nitrogen–lead neutral-atom pair in isolation, lowest electronic state found, relative to the separate atoms by scalar-relativistic ωB97M-V (remark: not checked against measurements; lacks spin-orbit coupling, which matters here) → interaction energy (1.4 Å apart) 7.773 eV, interaction energy (1.5 Å apart) 3.286 eV, interaction energy (1.6 Å apart) 0.590 eV, interaction energy (1.8 Å apart) -1.681 eV, interaction energy (2 Å apart) -2.126 eV